{"formula": "VMo4Ir5", "sg": "P4/mmm, No. 123", "xc": "DFT-r2SCAN", "Im ε_inter at ħω = 0.5 eV": 44, "Im ε_inter at ħω = 0.75 eV": 37, "Im ε_inter at ħω = 1 eV": 41, "Im ε_inter at ħω = 1.25 eV": 36, "Im ε_inter at ħω = 1.5 eV": 36, "Im ε_inter at ħω = 2 eV": 34}
{"formula": "NbNi2Zn", "sg": "P4/mmm", "xc": "DFT-r2SCAN", "Im ε_inter at ħω = 3 eV": 14, "Im ε_inter at ħω = 5 eV": 10}
{"formula": "Sr2PtCu3As4", "sg": "P-4m2", "xc": "DFT-r2SCAN", "Im ε_inter at ħω = 3 eV": 11, "Im ε_inter at ħω = 5 eV": 7.5}
{"formula": "LaNi3Al9", "sg": "R32, No. 155", "xc": "DFT-r2SCAN", "Im ε_inter at ħω = 0.5 eV": 26, "Im ε_inter at ħω = 0.75 eV": 15, "Im ε_inter at ħω = 1 eV": 17, "Im ε_inter at ħω = 1.25 eV": 22, "Im ε_inter at ħω = 1.5 eV": 23, "Im ε_inter at ħω = 2 eV": 26}
{"formula": "Mg5Au4Sn", "sg": "P4/mmm, No. 123", "xc": "DFT-r2SCAN", "Im ε_inter at ħω = 3 eV": 4.6, "Im ε_inter at ħω = 5 eV": 2.7}
{"formula": "ScPtP", "sg": "P-6m2, No. 187", "xc": "DFT-r2SCAN", "Im ε_inter at ħω = 3 eV": 13, "Im ε_inter at ħω = 5 eV": 6.7}
{"formula": "NbZn3Ga3", "sg": "R-3m, No. 166", "xc": "DFT-r2SCAN", "Im ε_inter at ħω = 0.5 eV": 34, "Im ε_inter at ħω = 0.75 eV": 32, "Im ε_inter at ħω = 1 eV": 18, "Im ε_inter at ħω = 1.25 eV": 10, "Im ε_inter at ħω = 1.5 eV": 8.2, "Im ε_inter at ħω = 2 eV": 11}
{"formula": "Ni10GaB3", "sg": "Fm-3m, No. 225", "xc": "DFT-r2SCAN", "Im ε_inter at ħω = 3 eV": 13, "Im ε_inter at ħω = 5 eV": 7.4}
{"formula": "Sr2Bi3", "sg": "Immm, No. 71", "xc": "r²SCAN+rVV10", "Im ε_inter at ħω = 0.5 eV": 2.8, "Im ε_inter at ħω = 0.75 eV": 4.9, "Im ε_inter at ħω = 1 eV": 7.7, "Im ε_inter at ħω = 1.25 eV": 9.2, "Im ε_inter at ħω = 1.5 eV": 10, "Im ε_inter at ħω = 2 eV": 15}
{"formula": "MgAu4Zn5", "sg": "C2/m, No. 12", "xc": "DFT-r2SCAN", "Im ε_inter at ħω = 3 eV": 6.9, "Im ε_inter at ħω = 5 eV": 3.3}
{"formula": "Pd6PtZn", "sg": "P4/mmm, No. 123", "xc": "DFT-r2SCAN", "Im ε_inter at ħω = 3 eV": 11, "Im ε_inter at ħω = 5 eV": 5.1}
{"formula": "Mg2In3Bi4", "sg": "C2/m, No. 12", "xc": "r²SCAN+rVV10", "Im ε_inter at ħω = 3 eV": 14, "Im ε_inter at ħω = 5 eV": 3.8}
{"formula": "TiSeS", "sg": "R3m", "xc": "r²SCAN+rVV10", "Im ε_inter at ħω = 3 eV": 6.0, "Im ε_inter at ħω = 5 eV": 9.6}
{"formula": "TiTaCrRh", "sg": "P4mm", "xc": "DFT-r2SCAN", "Im ε_inter at ħω = 3 eV": 19, "Im ε_inter at ħω = 5 eV": 15}
{"formula": "Mg2HfPt3", "sg": "P-3m1", "xc": "DFT-r2SCAN", "Im ε_inter at ħω = 0.5 eV": 121, "Im ε_inter at ħω = 0.75 eV": 53, "Im ε_inter at ħω = 1 eV": 25, "Im ε_inter at ħω = 1.25 eV": 13, "Im ε_inter at ħω = 1.5 eV": 8.9, "Im ε_inter at ħω = 2 eV": 7.3}
{"formula": "CaPd4ZnSb2", "sg": "R-3m, No. 166", "xc": "DFT-r2SCAN", "Im ε_inter at ħω = 3 eV": 8.8, "Im ε_inter at ħω = 5 eV": 6.2}
{"formula": "AlGe", "sg": "Cmc2_1, No. 36", "xc": "DFT-r2SCAN", "Im ε_inter at ħω = 3 eV": 24, "Im ε_inter at ħω = 5 eV": 9.6}
{"formula": "Ti5Nb2", "sg": "C2/c, No. 15", "xc": "DFT-r2SCAN", "Im ε_inter at ħω = 3 eV": 19, "Im ε_inter at ħω = 5 eV": 8.7}
{"formula": "Sm-type Gd", "xc": "DFT-r2SCAN", "Im ε_inter at ħω = 0.5 eV": 52, "Im ε_inter at ħω = 0.75 eV": 29, "Im ε_inter at ħω = 1 eV": 29, "Im ε_inter at ħω = 1.25 eV": 29, "Im ε_inter at ħω = 1.5 eV": 23, "Im ε_inter at ħω = 2 eV": 15}
{"formula": "CaPt2In5", "sg": "Immm, No. 71", "xc": "DFT-r2SCAN", "Im ε_inter at ħω = 3 eV": 12, "Im ε_inter at ħω = 5 eV": 5.0}
{"formula": "Ti6Ge5", "sg": "Ibam", "xc": "DFT-r2SCAN", "Im ε_inter at ħω = 0.5 eV": 48, "Im ε_inter at ħω = 0.75 eV": 33, "Im ε_inter at ħω = 1 eV": 29, "Im ε_inter at ħω = 1.25 eV": 29, "Im ε_inter at ħω = 1.5 eV": 28, "Im ε_inter at ħω = 2 eV": 22}
{"formula": "Nb5Pt3", "sg": "Cmmm", "xc": "DFT-r2SCAN", "Im ε_inter at ħω = 3 eV": 18, "Im ε_inter at ħω = 5 eV": 12}
{"formula": "Y2NiRhGa4", "sg": "Amm2, No. 38", "xc": "DFT-r2SCAN", "Im ε_inter at ħω = 3 eV": 11, "Im ε_inter at ħω = 5 eV": 8.8}
{"formula": "Hf2CuP", "sg": "P21/m", "xc": "DFT-r2SCAN", "Im ε_inter at ħω = 0.5 eV": 36, "Im ε_inter at ħω = 0.75 eV": 30, "Im ε_inter at ħω = 1 eV": 20, "Im ε_inter at ħω = 1.25 eV": 16, "Im ε_inter at ħω = 1.5 eV": 15, "Im ε_inter at ħω = 2 eV": 13}